Simulation summary

[HSE03] Bi₂CaO₄(001) surface (C2/m), 12.2 Å slab (remark: doubtful: it includes the strain energy of another functional's geometry): surface energy σ = 0.2 J/m2
[HISS] Co₇Rh₃ (Amm2): DOS within ~0.2 eV of E_F = 0.366 states/eV per atom, spin polarisation in the vicinity of the Fermi level = -36.86 %, largest local magnetic moment (spin contribution) = 2.260 μB
[PET-OMat-S (machine-learned potential)] AuBaInZn (R3m), point defect Hg_In, 1 out of 8: substitution energy = 0.0 eV
[GGA-PBEsol] GePdTi (P31m), point defect Si_Pd, 1 out of 9: DOS within ~0.4 eV of E_F = 0.676 states/eV per atom
[LDA] Cs2HfBrCl4I (I4mm) (remark: doubtful): average electron effective mass = 1.65 m_e
[r²SCAN] CuTiZr (P4/nmm), point defect Hf_Ti, 1 out of 8: DOS within ~0.4 eV of E_F = 0.714 states/eV per atom
[PBEsol+SOC] Al₂GeMn, (001)-oriented film, about 8 Å thick, orientation given in the ordered crystal's axes, with gallium in place of the outermost aluminum: DOS within ~0.2 eV of E_F = 0.805 states/eV per atom, largest local magnetic moment (spin contribution) = 2.090 μB, highest atom-resolved orbital moment m_L in absolute value = 0.045 μB
[AM05] Al₃Rh₇(110) surface (C2/m), 7.8 Å slab (remark: doubtful: it includes the strain energy of another functional's geometry): surface energy σ = 2.5 J/m2